{"formula": "isolated slab with 8 metal-atom layers built from bulk P21/c Hf₀.₅Zr₀.₅O₂ in the (110) orientation", "case": "Hf and Zr in alternate planes, with 1 × (O replaced by NH) on each face per 38 Å² cell", "xc": "one-shot HSE06 on r2SCAN+rVV10 orbitals and geometries", "remark": "not checked against measurements; sensitive to the arrangement of H; the k-mesh can miss a band edge", "bulk-based electron affinity of the surface with the higher vacuum level [eV]": 1.11, "E_vac − E_CBM(bulk) at the face with the lower vacuum level [eV]": 1.06}
{"formula": "(110)-cut slab of alpha-PbO₂-type GeO₂ (Pbcn) with 3 cationic layers and vacuum on both sides", "case": "indexed on a 4.3 × 5.3 × 4.8 Å cell, bare", "xc": "r2SCAN+rVV10", "remark": "not checked against measurements; the k-mesh can miss a band edge", "Eea relative to the bulk conduction-band edge (mean of both sides) [eV]": 5.50}
{"formula": "isolated slab with 5 metal-atom layers built from bulk P21/c ZrO₂ in the (111) orientation", "case": "2×1 cell, bare", "xc": "r2SCAN+rVV10", "remark": "not checked against measurements; the k-mesh can miss a band edge", "Eea relative to the bulk conduction-band edge (mean of both sides) [eV]": 3.06}
{"formula": "unsupported 10-cation-layer HfO₂ (100) slab cleaved from the tetragonal P42/nmc phase", "case": "indexed on a 3.6 × 3.6 × 5.2 Å cell, bare", "xc": "r2SCAN+rVV10", "remark": "not checked against measurements; it may have no barrier to the lower form; only metastable; the k-mesh can miss a band edge", "Eea relative to the bulk conduction-band edge (mean of both sides) [eV]": 2.02}
{"formula": "isolated slab of 6 cation layers cleaved from bulk brookite TiO₂ parallel to (001)", "case": "indexed on a 9.2 × 5.4 × 5.1 Å cell, with 2 HCl taken up on each face per 50 Å² cell", "xc": "r2SCAN+rVV10", "remark": "not checked against measurements; sensitive to the arrangement of H; the k-mesh can miss a band edge", "Eea relative to the bulk conduction-band edge (mean of both sides) [eV]": 5.44}
{"formula": "free-standing α-Al₂O₃(112̄0) slab (corundum, R3̄c) with 6 cation layers", "case": "indexed on a 4.8 × 4.8 × 13.0 Å cell, with 1 NH3 taken up on each face per 36 Å² cell", "xc": "one-shot HSE06 on r2SCAN+rVV10 orbitals and geometries", "remark": "not checked against measurements; sensitive to the arrangement of H; the k-mesh can miss a band edge", "Eea relative to the bulk conduction-band edge (mean of both sides) [eV]": -0.62}
{"formula": "unsupported (2̄01) thin film of β-phase (C2/m) Ga₂O₃ with a thickness of 6 cation layers", "case": "indexed on a 12.2 × 3.0 × 5.8 Å cell, in-plane lattice relaxed, with areas as cut, bare", "xc": "one-shot HSE06 on r2SCAN+rVV10 orbitals and geometries", "remark": "not checked against measurements; the k-mesh can miss a band edge", "Eea relative to the bulk conduction-band edge (mean of both sides) [eV]": 5.02}